When wurtzite Al0.67Sc0.33N with La on 8.33% of the cation sites ((0001) film at +3% biaxial strain, one quasi-random Al28Sc16La4N48 cell, single domain) is calculated with DFT (LDA) (remark: not checked against measurements), the e33 piezoelectric coefficient is 3.45 C m⁻², the e31 piezoelectric coefficient is -0.76 C m⁻², the e15 piezoelectric coefficient is -0.27 C m⁻² and the substrate-clamped piezoelectric coefficient (e31,f) is -3.65 C m⁻².
When wurtzite GaN with Zn on 8.33% of the cation sites and Hf on 8.33% of the cation sites ((0001) film at 0% biaxial strain, one quasi-random Ga40Zn4Hf4N48 cell, single domain) is calculated with r2SCAN+rVV10 (remark: not checked against measurements), the e33 piezoelectric coefficient is 1.19 C m⁻², the e31 piezoelectric coefficient is -0.51 C m⁻², the e15 piezoelectric coefficient is -0.29 C m⁻² and the substrate-clamped piezoelectric coefficient (e31,f) is -0.89 C m⁻².
When wurtzite AlN doped with 16.7% Sc on the cation sites, with the dopants aligned in continuous columns along the c axis (no external stress, supercell composition Al₄₀Sc₈N₄₈, one polar domain) is calculated with r2SCAN+rVV10, the e33 piezoelectric coefficient is 2.00 C m⁻², the e31 piezoelectric coefficient is -0.69 C m⁻², the e15 piezoelectric coefficient is -0.29 C m⁻² and the substrate-clamped piezoelectric coefficient (e31,f) is -1.51 C m⁻².
When polar orthorhombic (Pca21) ZrO₂ with Gd on 12.5% of the cation sites and compensating vacancies on 3.12% of the O sites ((001) film with εxx = εyy = 0% in the film plane, one quasirandom Zr₂₈Gd₄O₆₂ supercell, monodomain, index 1 for the long axis, index 3 for the polarization direction relative to fluorite) is calculated with DFT-r2SCAN (remark: not checked against measurements; a more distorted form of the stress-free polar phase is lower), the e33 piezoelectric coefficient is -0.90 C m⁻², the e31 piezoelectric coefficient is -0.55 C m⁻², the e32 piezoelectric coefficient is -1.12 C m⁻², the e15 piezoelectric coefficient is -0.02 C m⁻² and the e24 piezoelectric coefficient is 0.81 C m⁻².
When polar orthorhombic (Pca21) HfO2 with Sc on 6.25% of the cation sites and compensating vacancies on 1.56% of the O sites ((001) film at -2% biaxial strain, one quasi-random Hf30Sc2O63 cell, single domain, axis 1 the long one and 3 along the polarization as counted from fluorite) is calculated with r2SCAN+rVV10 (remark: not checked against measurements), the e33 piezoelectric coefficient is -0.69 C m⁻², the e31 piezoelectric coefficient is -0.72 C m⁻², the e32 piezoelectric coefficient is -1.40 C m⁻², the e15 piezoelectric coefficient is -0.01 C m⁻² and the e24 piezoelectric coefficient is 0.75 C m⁻².
We ran DFT-r2SCAN on wurtzite GaN alloyed with Zn and Zr at 12.5% and 12.5% of the cation sites, respectively (fully relaxed, single Ga₃₆Zn₆Zr₆N₄₈ SQS, single domain) (remark: not checked against measurements) and found that its e33 piezoelectric coefficient is 1.56 C m⁻², its e31 piezoelectric coefficient is -0.57 C m⁻², its e15 piezoelectric coefficient is -0.26 C m⁻² and its substrate-clamped piezoelectric coefficient (e31,f) is -1.18 C m⁻².
We ran r2SCAN+rVV10 on polar orthorhombic (Pca21) HfO₂ with Sr on 3.12% of the cation sites and compensating vacancies on 1.56% of the O sites ((111) film with εxx = εyy = -3% in the film plane, one quasirandom Hf₃₁SrO₆₃ supercell, monodomain, index 1 for the long axis, index 3 for the polarization direction relative to fluorite) (remark: not checked against measurements) and found that its e33 piezoelectric coefficient is -2.26 C m⁻², its e31 piezoelectric coefficient is -1.17 C m⁻², its e32 piezoelectric coefficient is -1.90 C m⁻², its e15 piezoelectric coefficient is -0.12 C m⁻² and its e24 piezoelectric coefficient is 0.65 C m⁻².
When polar orthorhombic (Pca21) HfO2 ((111) film at -3% biaxial strain, single domain, axis 1 the long one and 3 along the polarization as counted from fluorite) is calculated with DFT-r2SCAN (remark: not checked against measurements), the e33 piezoelectric coefficient is -1.83 C m⁻², the e31 piezoelectric coefficient is -1.24 C m⁻², the e32 piezoelectric coefficient is -1.61 C m⁻², the e15 piezoelectric coefficient is -0.13 C m⁻² and the e24 piezoelectric coefficient is 0.75 C m⁻².
When wurtzite AlN alloyed with Mg and Hf at 8.33% and 8.33% of the cation sites, respectively ((0001) film, 0% epitaxial strain, one Al₄₀Mg₄Hf₄N₄₈ SQS supercell, single-domain state) is calculated with DFT (LDA) (remark: not checked against measurements), the e33 piezoelectric coefficient is 2.08 C m⁻², the e31 piezoelectric coefficient is -0.73 C m⁻², the e15 piezoelectric coefficient is -0.35 C m⁻² and the substrate-clamped piezoelectric coefficient (e31,f) is -1.60 C m⁻².
We ran r2SCAN+rVV10 on Y-doped wurtzite AlN with Y on 16.7% of cation sites ((0001) film, +3% epitaxial strain, one Al₄₀Y₈N₄₈ SQS supercell, single-domain state) (remark: not checked against measurements) and found that its e33 piezoelectric coefficient is 2.33 C m⁻², its e31 piezoelectric coefficient is -0.54 C m⁻², its e15 piezoelectric coefficient is -0.17 C m⁻² and its substrate-clamped piezoelectric coefficient (e31,f) is -1.59 C m⁻².
We ran r2SCAN+rVV10 on wurtzite AlN doped with 16.7% La on the cation sites, with the dopants aligned in continuous columns along the c axis (no external stress, supercell composition Al₄₀La₈N₄₈, one polar domain) (remark: not checked against measurements) and found that its e33 piezoelectric coefficient is 0.90 C m⁻², its e31 piezoelectric coefficient is -0.49 C m⁻², its e15 piezoelectric coefficient is -0.54 C m⁻² and its substrate-clamped piezoelectric coefficient (e31,f) is -0.72 C m⁻².
When polar orthorhombic (Pca21) HfO2 with Al on 6.25% of the cation sites and compensating vacancies on 1.56% of the O sites ((111) film at +2% biaxial strain, one quasi-random Hf30Al2O63 cell, single domain, axis 1 the long one and 3 along the polarization as counted from fluorite) is calculated with r2SCAN+rVV10 (remark: not checked against measurements), the e33 piezoelectric coefficient is -1.35 C m⁻², the e31 piezoelectric coefficient is -1.89 C m⁻², the e32 piezoelectric coefficient is -1.11 C m⁻², the e15 piezoelectric coefficient is -0.15 C m⁻² and the e24 piezoelectric coefficient is 0.73 C m⁻².
We ran DFT-PBEsol on Pca2₁ ZrO₂ with an uncompensated oxygen-vacancy concentration of 3.12% of the O sublattice (+2% biaxially strained single-domain (001) film, Zr₃₂O₆₂ cell, axes 1 and 3 along the long axis and the fluorite-referenced polarization, respectively) (remark: not checked against measurements) and found that its e33 piezoelectric coefficient is -2.51 C m⁻², its e31 piezoelectric coefficient is -2.45 C m⁻², its e32 piezoelectric coefficient is -2.01 C m⁻², its e15 piezoelectric coefficient is -0.50 C m⁻² and its e24 piezoelectric coefficient is 0.61 C m⁻².
When polar orthorhombic (Pca21) ZrO₂ with Sr on 3.12% of the cation sites and compensating vacancies on 1.56% of the O sites ((001) film with εxx = εyy = -3% in the film plane, one quasirandom Zr₃₁SrO₆₃ supercell, monodomain, index 1 for the long axis, index 3 for the polarization direction relative to fluorite) is calculated with DFT-r2SCAN (remark: not checked against measurements; functionals disagree widely), the e33 piezoelectric coefficient is -0.45 C m⁻².
We ran r2SCAN+rVV10 on wurtzite AlN alloyed with Zn and Si at 8.33% and 8.33% of the cation sites, respectively ((0001) film, +1% epitaxial strain, one Al₄₀Zn₄Si₄N₄₈ SQS supercell, single-domain state) (remark: not checked against measurements) and found that its e33 piezoelectric coefficient is 1.58 C m⁻², its e31 piezoelectric coefficient is -0.51 C m⁻², its e15 piezoelectric coefficient is -0.25 C m⁻² and its substrate-clamped piezoelectric coefficient (e31,f) is -0.99 C m⁻².
When wurtzite AlN alloyed with Mg and Si at 16.7% and 16.7% of the cation sites, respectively ((0001) film, +1% epitaxial strain, one Al₃₂Mg₈Si₈N₄₈ SQS supercell, single-domain state) is calculated with DFT-r2SCAN (remark: not checked against measurements), the e33 piezoelectric coefficient is 1.59 C m⁻², the e31 piezoelectric coefficient is -0.50 C m⁻², the e15 piezoelectric coefficient is -0.22 C m⁻² and the substrate-clamped piezoelectric coefficient (e31,f) is -1.00 C m⁻².
We ran DFT (LDA) on wurtzite GaN alloyed with Zn and Ti at 4.17% and 4.17% of the cation sites, respectively (fully relaxed, single Ga₄₄Zn₂Ti₂N₄₈ SQS, single domain) (remark: not checked against measurements) and found that its e33 piezoelectric coefficient is 0.84 C m⁻², its e31 piezoelectric coefficient is -0.45 C m⁻², its e15 piezoelectric coefficient is -0.30 C m⁻² and its substrate-clamped piezoelectric coefficient (e31,f) is -0.68 C m⁻².
When polar orthorhombic (Pca21) Hf₀.₅Zr₀.₅O₂ with Sc on 12.5% of the cation sites and compensating vacancies on 3.12% of the O sites ((111) film with εxx = εyy = +2% in the film plane, one quasirandom Hf₁₄Zr₁₄Sc₄O₆₂ supercell, monodomain, index 1 for the long axis, index 3 for the polarization direction relative to fluorite) is calculated with r2SCAN+rVV10 (remark: not checked against measurements; the polar phase is strongly distorted; functionals disagree widely), the e33 piezoelectric coefficient is -0.23 C m⁻².
When polar orthorhombic (Pca21) HfO2 with La on 6.25% of the cation sites and compensating vacancies on 1.56% of the O sites ((001) film at +1% biaxial strain, one quasi-random Hf30La2O63 cell, single domain, axis 1 the long one and 3 along the polarization as counted from fluorite) is calculated with DFT (LDA) (remark: not checked against measurements), the e33 piezoelectric coefficient is -1.77 C m⁻², the e31 piezoelectric coefficient is -1.68 C m⁻², the e32 piezoelectric coefficient is -1.49 C m⁻², the e15 piezoelectric coefficient is -0.33 C m⁻² and the e24 piezoelectric coefficient is 0.57 C m⁻².
We ran DFT (LDA) on In-doped wurtzite Al₀.₈₃Sc₀.₁₇N with In on 12.5% of cation sites (fully relaxed, single Al₃₄Sc₈In₆N₄₈ SQS, single domain) (remark: not checked against measurements) and found that its e33 piezoelectric coefficient is 1.91 C m⁻², its e31 piezoelectric coefficient is -0.71 C m⁻², its e15 piezoelectric coefficient is -0.36 C m⁻² and its substrate-clamped piezoelectric coefficient (e31,f) is -1.60 C m⁻².
When wurtzite GaN alloyed with Li and Hf at 8.33% and 16.7% of the cation sites, respectively (fully relaxed, single Ga₃₆Hf₈Li₄N₄₈ SQS, single domain) is calculated with r2SCAN+rVV10 (remark: not checked against measurements), the e33 piezoelectric coefficient is 1.59 C m⁻², the e31 piezoelectric coefficient is -0.43 C m⁻², the e15 piezoelectric coefficient is -0.29 C m⁻² and the substrate-clamped piezoelectric coefficient (e31,f) is -1.09 C m⁻².
We ran DFT (LDA) on polar orthorhombic (Pca21) HfO₂ with Y on 6.25% of the cation sites and compensating vacancies on 1.56% of the O sites ((001) film with εxx = εyy = -2% in the film plane, one quasirandom Hf₃₀Y₂O₆₃ supercell, monodomain, index 1 for the long axis, index 3 for the polarization direction relative to fluorite) (remark: not checked against measurements) and found that its e33 piezoelectric coefficient is -0.94 C m⁻², its e31 piezoelectric coefficient is -0.49 C m⁻², its e32 piezoelectric coefficient is -1.42 C m⁻², its e15 piezoelectric coefficient is 0.07 C m⁻² and its e24 piezoelectric coefficient is 0.83 C m⁻².
When Y-doped wurtzite AlN with Y on 33.3% of cation sites (fully relaxed, single Al₃₂Y₁₆N₄₈ SQS, single domain) is calculated with DFT-PBEsol (remark: not checked against measurements), the e33 piezoelectric coefficient is 2.23 C m⁻², the e31 piezoelectric coefficient is -0.82 C m⁻², the e15 piezoelectric coefficient is -0.42 C m⁻² and the substrate-clamped piezoelectric coefficient (e31,f) is -2.11 C m⁻².
We ran DFT-PBEsol on wurtzite AlN alloyed with Mg and Ta at 16.7% and 8.33% of the cation sites, respectively ((0001) film, -3% epitaxial strain, one Al₃₆Mg₈Ta₄N₄₈ SQS supercell, single-domain state) (remark: not checked against measurements) and found that its e33 piezoelectric coefficient is 1.19 C m⁻², its e31 piezoelectric coefficient is -0.74 C m⁻², its e15 piezoelectric coefficient is -0.52 C m⁻² and its substrate-clamped piezoelectric coefficient (e31,f) is -1.15 C m⁻².
When wurtzite Al₀.₇₅Sc₀.₂₅N doped with Mg on 6.25% of cation sites and charge-compensated by vacancies on 2.08% of the N sites (fully relaxed, single Al₃₃Sc₁₂Mg₃N₄₇ SQS, single domain) is calculated with DFT-r2SCAN (remark: not checked against measurements), the e33 piezoelectric coefficient is 2.35 C m⁻², the e31 piezoelectric coefficient is -0.67 C m⁻², the e15 piezoelectric coefficient is -0.25 C m⁻² and the substrate-clamped piezoelectric coefficient (e31,f) is -1.93 C m⁻².
When wurtzite AlN with Gd on 8.33% of the cation sites ((0001) film at -2% biaxial strain, one quasi-random Al44Gd4N48 cell, single domain) is calculated with DFT-PBEsol (remark: not checked against measurements), the e33 piezoelectric coefficient is 1.29 C m⁻², the e31 piezoelectric coefficient is -0.74 C m⁻², the e15 piezoelectric coefficient is -0.52 C m⁻² and the substrate-clamped piezoelectric coefficient (e31,f) is -1.18 C m⁻².
When wurtzite GaN with Ca on 8.33% of the cation sites and Ti on 8.33% of the cation sites ((0001) film at +2% biaxial strain, one quasi-random Ga40Ca4Ti4N48 cell, single domain) is calculated with DFT-r2SCAN (remark: not checked against measurements), the e33 piezoelectric coefficient is 1.40 C m⁻², the e31 piezoelectric coefficient is -0.13 C m⁻², the e15 piezoelectric coefficient is -0.15 C m⁻² and the substrate-clamped piezoelectric coefficient (e31,f) is -0.62 C m⁻².
We ran DFT (LDA) on polar orthorhombic (Pca21) HfO₂ with Sc on 12.5% of the cation sites and compensating vacancies on 3.12% of the O sites ((111) film with εxx = εyy = -2% in the film plane, one quasirandom Hf₂₈Sc₄O₆₂ supercell, monodomain, index 1 for the long axis, index 3 for the polarization direction relative to fluorite) (remark: not checked against measurements) and found that its e33 piezoelectric coefficient is -0.89 C m⁻², its e31 piezoelectric coefficient is 0.23 C m⁻², its e32 piezoelectric coefficient is -1.24 C m⁻², its e15 piezoelectric coefficient is 0.27 C m⁻² and its e24 piezoelectric coefficient is 0.72 C m⁻².
When hexagonal wurtzite Al₀.₆₇Sc₀.₃₃N with a cation-site Be fraction of 8.33% and an anion-site O fraction of 8.33% (fully relaxed, single Al₂₈Sc₁₆Be₄N₄₄O₄ SQS, single domain) is calculated with DFT (LDA) (remark: not checked against measurements; functionals disagree widely), the e33 piezoelectric coefficient is 3.91 C m⁻².
When polar orthorhombic (Pca21) ZrO₂ with Ga on 6.25% of the cation sites and compensating vacancies on 1.56% of the O sites ((111) film with εxx = εyy = 0% in the film plane, one quasirandom Zr₃₀Ga₂O₆₃ supercell, monodomain, index 1 for the long axis, index 3 for the polarization direction relative to fluorite) is calculated with DFT (LDA) (remark: not checked against measurements), the e33 piezoelectric coefficient is -1.48 C m⁻², the e31 piezoelectric coefficient is -0.39 C m⁻², the e32 piezoelectric coefficient is -1.72 C m⁻², the e15 piezoelectric coefficient is -0.08 C m⁻² and the e24 piezoelectric coefficient is 1.08 C m⁻².
When orthorhombic Pca2_1 HfO₂:La (6.25% of cation sites) with compensating vacancies on 1.56% and additional uncompensated vacancies on 1.56% of the O sites (cell and ions relaxed to zero stress, single Hf₃₀La₂O₆₂ SQS cell, single-domain state, 1 along the long axis, 3 along P measured from the fluorite phase) is calculated with DFT-PBEsol (remark: not checked against measurements; the gap is narrow, which makes responses unsure), the e33 piezoelectric coefficient is -1.52 C m⁻², the e31 piezoelectric coefficient is -1.55 C m⁻², the e32 piezoelectric coefficient is -1.51 C m⁻², the e15 piezoelectric coefficient is -0.27 C m⁻² and the e24 piezoelectric coefficient is 0.61 C m⁻².
When La-doped wurtzite Al₀.₇₅Sc₀.₂₅N with La on 16.7% of cation sites ((0001) film, -1% epitaxial strain, one Al₂₈Sc₁₂La₈N₄₈ SQS supercell, single-domain state) is calculated with DFT-PBEsol (remark: not checked against measurements), the e33 piezoelectric coefficient is 1.87 C m⁻², the e31 piezoelectric coefficient is -0.78 C m⁻², the e15 piezoelectric coefficient is -0.66 C m⁻² and the substrate-clamped piezoelectric coefficient (e31,f) is -1.80 C m⁻².